DFT results

According to LDA, body-centered cubic gold (remark: doubtful) has a density of electronic states g(E) within roughly 0.2 eV on either side of the Fermi level of 0.282 states/eV per atom.
According to WC, PtNiRuTi (P4mm) has a density of electronic states g(E) within roughly 0.2 eV on either side of the Fermi level of 1.069 states/eV per atom and a Fermi-surface average of v_F of 2.136 10⁵ m/s.
According to GGA-PBE, Ti3SrBa2O9 (Cmmm) (uniaxial strain ε = -3.6% along [010]) (remark: doubtful) has a harmonic mean of the directional hole effective masses of 1.199 m_e and a ΔE vs. the undeformed cell of 14.74 meV atom⁻¹.
At the PBE+D3(BJ) level, ordered GaSe0.75S0.25 (P3m1) (ordering with P3m1 symmetry, 0% of pairs unlike) shows an E − E(P3m1 order, 17% unlike pairs) of 0.092 meV atom⁻¹.
At the rev-vdW-DF2 level, Zr4Si3Ge (P2/m) shows a density of electronic states g(E) within roughly 0.2 eV on either side of the Fermi level of 0.397 states/eV per atom.
At the PBE+D3 level, Sn3Ge3N8 (R3) shows a calculated lowest direct bandgap of 0.735 eV.
At the GGA-PBEsol level, ordered Hf0.25Zr0.5Ti0.25O2 (Pm) (biaxially strained by -1.5% in the (100) plane) shows a calculated lowest direct bandgap of 3.113 eV.
According to GGA-PBEsol, MnFe2Co2 (Fmmm) (-3% biaxial strain in the (001) plane) has a magnetic moment per atom of 1.7 Bohr magnetons per atom.
At the GGA-PBE level, ordered Si0.5Sn0.5 (R3m) ([11-20] axis strained by -2.25%, remaining dimensions unchanged) shows a density of electronic states g(E) within roughly 0.2 eV on either side of the Fermi level of 0.111 states/eV per atom, a ΔE vs. the undeformed cell of 3.918 meV atom⁻¹ and a uniaxial tensile stress (negative in compression) of -2.109 GPa.
At the LDA level, Au2ReCl6 (R-3) (remark: not the ground state; doubtful) shows a volume of 20 Å^3/atom.
At the WC level, MnMoB2 (I41md) shows a calculated E_g of 0.0 eV.
According to GGA-PBEsol, CdLiF3 (Pm-3m) has a formation enthalpy of -2.1 eV/atom.